A neutral hydrogen vacancy in KBaCoH6 in F-43m (supercell size: 36 atoms, reference: pure elements) was studied in r2SCAN+rVV10, where its formation energy equals 1.26 eV. Within r2SCAN-L, a neutral Zn vacancy in MgCdZnSe3 in Cm (36-atom cell, from the pure elements) (remark: doubtful: it includes the strain energy of another functional's geometry) is found to have a formation energy of 3.72 eV.